Simulation summary

## cubic Zr$_{6}$Ru$_{7}$Al$_{16}$ in Fm-3m, (111) surface plane
r²SCAN+rVV10 results
surface energy: 2.17 J/m²